Computed values

W53Y47 metallic glass / r²SCAN (remark: a learned potential made the glass; the density missed its lab check) / Young's modulus: 60.785 GPa
Ga2Ru4FeSc (P4/mmm) / r2SCAN+SOC / magnetocrystalline anisotropy energy per unit volume: 0.67 MJ/m³ / magnetocrystalline energy: 0.47 meV per magnetic atom